YInO₃ (P6₃cm, #185) / the study of doping limits (r2SCAN, against HSE06's band edges) / n-type doping limit below the conduction-band bottom -0.87 eV / p-type doping limit above the valence-band top 0.94 eV / lower doping limit -0.87 eV
Rh₂NiSn (110) surface (Fm3̄m, #225) / r2SCAN / surface energy 1.57 J/m2